With r2SCAN ΔSCF on r2SCAN+rVV10 geometries, we obtain for a surface Zr atom (bonded to 6 O, and to O of the adsorbate; 0.9 Å below the adsorbate-free surface's top heavy atom; one of 2 alike) beside intact adsorbed CoCp(CO)2 on bare monoclinic-phase ZrO2 (-111) substrate (adsorbate coverage of 0.75 per nm²) (remark: its lab check passed, but had no case like this; its calibration, in a metal, may not carry over; less sure, as electrons probably drifted into a level that the hole pulls down; less sure for a transition metal in a compound) a Zr 3d5/2 binding energy (referenced to the vacuum level of the adsorbate-free surface, calibrated to one measured line) of 186.71 eV.